Calculations on a lithium substitutional on zinc in trirutile zinc tantalate (at the allowed chemical potentials that minimize its formation energy) with r²SCAN with HSE06 band edges (remark: further charges may be stable) yield a formation energy at the VBM for charge state -1 of 2.35 eV.